Calculations on Mo₂Ni in P3̄m1 with PBEsol yield a density of states within about 0.2 eV of the Fermi level of 1.100 states/eV per atom, a mean Fermi velocity of 3.665 10⁵ m/s, a Drude plasma energy (mean over directions) of 6.668 eV, a Drude plasma energy (in the basal plane) of 7.630 eV, a Drude plasma energy (along c) of 4.115 eV and a resistivity times mean free path, ρλ (mean over directions) of 6.016 10⁻¹⁶ Ω m².
Calculations on PtCuAl₂ in P3m1 with LDA yield a density of states within about 0.2 eV of the Fermi level of 0.382 states/eV per atom and a mean Fermi velocity of 6.915 10⁵ m/s.